Task: estimate the DFT-HSE06 result for a Si dangling bond (backed by two Si and one O) near the interface of SiO2 on Si0.75Ge0.25(001) strained to Si (0.7 Å into the Si0.75Ge0.25 from interface 2, total charge +1, reaction: Si-H → H in one of that atom's back bonds) (remark: one path at one site in one model; this method missed its lab check).
Answer: energy of the transition state relative to the neutral passivated site alone and a hole at the valence-band edge of Si0.75Ge0.25 1.96 eV